compound & case & functional & Wiberg bond order (WBO) of the gallium–antimony bond to the leaving group & q$_{IAO}$(central Ga) [e] & IAO partial charge of the leaving antimony atom [e] \\
\hline
the first transition state in the aqueous cleavage of the Ga-Sb bond of Ga(OH)2(H2O)-SbH2 (a cluster model of GaSb) by acid hydrolysis with H3O⁺ & 3 further explicit waters, etchant at 1 mol/L, hydrolysis; at this point: 3 H transfers & ωB97M-V/SMD//B3LYP-D4 & 0.84 & 1.10 & 0.43 \\